Computed values

With r²SCAN+D3(BJ), we obtain for Ga2 Ir1 La5 [Pbam] a density of states within about 0.4 eV of the Fermi level of 0.967 states/eV per atom. Calculations on I substituting for Te in Nb2 Te1 [P4/nmm] (1 out of 8) with vdW-DF3-opt1 yield a density of states within about 0.4 eV of the Fermi level of 0.718 states/eV per atom. Calculations on Sc substituting for Ti in osbornite (TiN) (6.25% Sc doping) with PBEsol yield a density of states within about 0.4 eV of the Fermi level of 0.386 states/eV per atom. Calculations on C2 Cr2 Hf3 N3 [R3m] with r²SCAN yield a density of states within about 0.4 eV of the Fermi level of 0.329 states/eV per atom, a spin polarisation near the Fermi level of 22.91 % and a largest spin moment on one atom of 2.403 μB. Calculations on As4 Hf3 Sr1 [P6_3/mmc] with PBEsol yield a density of states within about 0.4 eV of the Fermi level of 0.351 states/eV per atom. Calculations on Ca substituting for Sn in A15 Nb3Sn [Pm-3n] (1 out of 8) with HSE06 yield a density of states within about 0.4 eV of the Fermi level of 0.821 states/eV per atom. Calculations on Cd1 Ge1 Rh4 Zn2 [P4/mmm] with HSE12s yield a density of states within about 0.4 eV of the Fermi level of 0.259 states/eV per atom. Calculations on S substituting for O in BaAuO2 [P63/mmc] (1 in 16) with r²SCAN+D3(BJ) yield a density of states within about 0.4 eV of the Fermi level of 1.106 states/eV per atom. With r²SCAN+D3(BJ), we obtain for Ga substituting for Sb (site 2 of 3) in hexagonal Sb2Te [P-3m1] (1 out of 24) a density of states within about 0.4 eV of the Fermi level of 0.201 states/eV per atom. Calculations on Zr substituting for Ca in Bi1 Ca1 Pd6 [P4/mmm] (1 out of 4) with PBEsol yield a density of states within about 0.4 eV of the Fermi level of 0.468 states/eV per atom. With r²SCAN+D3(BJ)+SOC, we obtain for C2 Pt1 Ti3 [P6_3/mmc] a density of states within about 0.4 eV of the Fermi level of 0.507 states/eV per atom. Calculations on a neutral Si vacancy (10-fold site) in Mo2RuNiSi2 [R3m] (24-atom cell) with HSE06 yield a density of states within about 0.4 eV of the Fermi level of 0.398 states/eV per atom, a spin polarisation near the Fermi level of 56.59 %, a net spin moment of the cell of 3.946 μB and a largest spin moment on one atom of 0.915 μB. Calculations on Ti substituting for Ta in TaNb2AlB8 [P6/mmm] (1 in 4) with r²SCAN+rVV10+SOC yield a density of states within about 0.4 eV of the Fermi level of 0.238 states/eV per atom. With HSE06, we obtain for B2 Ca1 Pd1 Pt6 Sr2 [C2/m] a density of states within about 0.4 eV of the Fermi level of 0.174 states/eV per atom. With GAM, we obtain for a neutral In vacancy in AgZnIn [P3m1] (27-atom cell) (remark: doubtful) a density of states within about 0.4 eV of the Fermi level of 0.335 states/eV per atom. With optPBE-vdW, we obtain for a neutral Mo-site vacancy in ordered W0.75Mo0.25C [P-6m2] (cell size N_atoms = 32) a density of states within about 0.4 eV of the Fermi level of 0.244 states/eV per atom. Calculations on Ge1 Sn1 Te1 [P2_1/m] with HSE06 yield a density of states within about 0.4 eV of the Fermi level of 0.155 states/eV per atom. With BEEF-vdW, we obtain for a neutral O interstitial in WCu4 [Pm] (30-atom cell) a density of states within about 0.4 eV of the Fermi level of 0.498 states/eV per atom. Calculations on Nb substituting for Ti in corundum-type Ti2O3 (1 out of 16) with r²SCAN yield a density of states within about 0.4 eV of the Fermi level of 0.529 states/eV per atom. Calculations on a neutral Pt-site vacancy (site 2 of 4) in ordered PtSe1.5Te0.5 [P3m1] (cell size N_atoms = 36) with vdW-DF-cx yield a density of states within about 0.4 eV of the Fermi level of 0.343 states/eV per atom. With r²SCAN+SOC, we obtain for Ag2 Cu3 Hg2 Pt1 [Pmmm] a density of states within about 0.4 eV of the Fermi level of 0.298 states/eV per atom. With r²SCAN, we obtain for Sn substituting for Ga in C2 Ga1 V3 [P6_3/mmc] (1 out of 8) a density of states within about 0.4 eV of the Fermi level of 0.546 states/eV per atom. Calculations on Bi1 Sc3 Te3 Y1 [Amm2] with LDA yield a density of states within about 0.4 eV of the Fermi level of 0.622 states/eV per atom and an energy of mixing from Sc4BiTe3 and Y4BiTe3 in the Cmmm structure of 8.926 meV/atom. Calculations on Ge substituting for Ga in C3 Ga2 Zr5 [C2/m] (1 out of 6) with PBEsol (remark: doubtful: it relaxed to a cell whose proportions differ from the given one's by over 8%) yield a density of states within about 0.4 eV of the Fermi level of 0.315 states/eV per atom.